First-principles data

alpha-Al2O3 [R-3c, No. 167], Ga_Al-O_i complex, charge -1, spin 1/2, about C1 symmetry, nucleus: O with 4 Al at 1.83 to 1.99 Å, 2.18 Å from the atom with the most spin | DD-PBE0 on HSE06 geometries (remark: this charge is never the stable one) | ¹⁷O A_iso -27.1 MHz | axial component of the ¹⁷O hyperfine tensor, (A∥ − A_iso)/2 -6.72 MHz | CQ(¹⁷O) 2.14 MHz | spin-up minus spin-down electron count in the atom's Voronoi cell 0.036 electrons
ordered Hf0.5Zr0.5O2 [Pc, No. 7], Si_Hf-Sr_Hf complex, polar orthorhombic phase, Hf and Zr in alternate (001) planes, charge -1, spin 1/2, about C1 symmetry, nucleus: O with 1 Si at 1.68 Å, 1 Zr at 2.25 Å and 1 Sr at 2.62 Å, 2.07 Å from the atom with the most spin | r2SCAN on HSE06 geometries (remark: this charge is never the stable one; in a test radical the isotropic part was over 25% off the all-electron value) | ¹⁷O A_iso -101 MHz | axial component of the ¹⁷O hyperfine tensor, (A∥ − A_iso)/2 -57.7 MHz
HfO2 [Pca21], Mg on Hf's site next to N on O's site, charge +2, spin 1/2, on the O site with 3 Hf at a mean 2.10 Å, about C1 symmetry, nucleus: O with 1 N at 1.36 Å, 2 Hf at 2.24 to 2.39 Å and 1 Mg at 2.36 Å, 1.36 Å from the atom with the most spin | DFT-HSE06 (remark: the electron may be partly the host's own) | ¹⁷O A_iso -18.6 MHz | axial component of the ¹⁷O hyperfine tensor, (A∥ − A_iso)/2 -24.4 MHz | CQ(¹⁷O) -12.8 MHz | quadrupolar asymmetry parameter ηQ 0.46 | spin-up minus spin-down electron count in the atom's Voronoi cell 0.129 electrons | Ns↑ − Ns↓ in the atom's PAW sphere 0.003 electrons
m-O2Zr, Mn_Zr center, charge -2, spin 5/2, about C1 symmetry, nucleus: O with 2 Zr at 1.97 to 2.08 Å and 1 Mn at 2.09 Å, 2.09 Å from the atom with the most spin | DFT-HSE06 | ¹⁷O A_iso -7.78 MHz | axial component of the ¹⁷O hyperfine tensor, (A∥ − A_iso)/2 -1.18 MHz | CQ(¹⁷O) 0.35 MHz | quadrupolar asymmetry parameter ηQ 0.51 | spin-up minus spin-down electron count in the atom's Voronoi cell 0.050 electrons | Ns↑ − Ns↓ in the atom's PAW sphere 0.004 electrons